DFT results

crystal & space group & system & functional & remark & result \\
\hline
GaAl7P7As & Cm & neutral H interstitial defect, 32-atom supercell, referenced to the pure elements & optB88-vdW & doubtful: it includes the strain energy of another functional's geometry & formation energy 1.9 eV \\
CeAu4Zn2 intermetallic & I4/mmm & (100) surface plane, slab thickness = 3.5 Å & r2SCAN+SOC & - & work function 4.8 eV \\
Zn3Si3WO12 & R3 & Ga substituting for Si, 1 in 6 & EV93 & - & net spin moment of the cell 1 μB; largest spin moment on one atom 0.488 μB \\
InGa2B2Sb5 & R3m & (11-20) surface plane, slab thickness = 8.2 Å & optPBE-vdW & - & ionization potential 4.7 eV \\